Simulation summary

Ti₄SiCN (Cmc2₁) by PBEsol+DMFT → highest long-lived on-site d-electron moment in the paramagnetic (PM) phase 0.125 μ_B, largest unscreened (instantaneous) d-shell local moment 1.565 μ_B, quasiparticle mass enhancement 1.167
Ba₂RuAlO₆ (Fm3̄m), neutral V_{O} defect, relative to the pure elements, supercell of 30 atoms by SevenNet-l3i5 (machine-learned potential) (remark: not the ground state) → ΔE_f 3.0 eV
Co₃Ni₂Ag (P6̄m2) by DFT (r2SCAN) → min. optical phonon freq. at Γ (imag. as negative) 48.96 cm⁻¹
MgCdHg₂Te₄ (R3m), (112̄0) surface, t_film = 6.9 Å by WC → calculated minimum direct energy gap 1.472 eV
ordered Ge₀.₁₂₅Si₀.₈₇₅ (R3m) by r2SCAN+rVV10 → calculated maximum gap around the Fermi energy 0.680 eV, calculated gap between the highest occupied and lowest unoccupied levels 0.680 eV
TiV2 (I4/mmm) by BEEF-vdW → electronic DOS in a window of about ±0.2 eV centered on the Fermi energy 1.540 states/eV per atom, average Fermi velocity 2.639 10⁵ m/s
MoMnGaN (P3̄m1), neutral Mo_{Mn} defect, 32-atom supercell by DFT (PBEsol) → mean outward NN displacement Δr around the defect 0.098 Å, greatest distance moved by any host atom 0.105 Å
Li₄ZnN₂ (R3̄m), neutral V_{N} defect, 28-atom supercell by DFT (PBEsol) (remark: doubtful) → total magnetization of the cell 0.145 μ_B, maximum local spin moment 0.007 μ_B
Cd₃Hg₃Se₂Te₄ (P1), As_{Te} defect (4-fold site), 1 out of 8 by DFT (PBEsol) → ΔE_sub 1.0 eV
MgY₂Te₄ (I4₁/amd) by rMS-RPBEl → calculated maximum gap around the Fermi energy 0.868 eV, calculated gap between the highest occupied and lowest unoccupied levels 0.868 eV
Cu₉CoSb₂ (P3̄m1) by TM (remark: doubtful: it includes the strain energy of another functional's geometry) → mixing energy relative to Cu₃Sb and Cu₃Co in the Pm3̄m structure 56.24 meV/atom
TiNi₇ (Fm3̄m), neutral V_{Ti} defect, supercell size: 32 atoms, chemical potential limit: Ti-rich by DFT (PBEsol) → ΔE_f 2.9 eV
Cu₂GeTe₃ (Cc), Ga_{Ge} defect, 1 out of 6 by hybrid DFT (HSE06) → electronic DOS in a window of about ±0.4 eV centered on the Fermi energy 0.193 states/eV per atom
LaVNiP₂ (I4̄m2), (1 0 0) surface, t_film = 5.7 Å by r2SCAN+rVV10 (remark: doubtful: it includes the strain energy of another functional's geometry) → surface energy σ 1.8 J/m^2
Ba₂CaLaTe₄ (P2/m) by DFT (r2SCAN) → Ba–neighbour distance averaged over the 6 closest atoms 3.478 Å
DyAgSi (P6̄2m) by hybrid DFT (HSE06) → calculated E_g 0.0 eV